DFT results

Calculations on a slab model of the orthorhombic Pca21 Hf0.5Zr0.5O2 (001) surface (free-standing, 6 cation layers) (polar axis: c, ordering: alternate Hf/Zr planes, positive-face adsorbate: F⁻, negative-face adsorbate: H⁺, coverage: 1 of each per 26 Å² cell) with r²SCAN on r²SCAN+rVV10 geometries (remark: not checked against measurements; rough, as the bare film leaves this phase) yield an E(products) − E(reactants) per pair of charges put on the faces when the bare slab takes up HF of -0.951 eV.
Calculations on the O–O complex (O_{N}–O_{N}) in AlN (charge -1, spin 1/2, about C1 symmetry, nucleus: Al with 1 O at 1.80 Å, 2 N at 1.90 to 1.91 Å and 1 Al at 2.54 Å, 2.9 Å from the atom with the most spin) with DD-PBE0 on HSE06 geometries (remark: this charge is never the stable one; the isotropic part lacks core polarization) yield a ²⁷Al isotropic hyperfine coupling constant of 196 MHz and a ²⁷Al anisotropic hyperfine constant b (A∥ = a + 2b) of 20.4 MHz.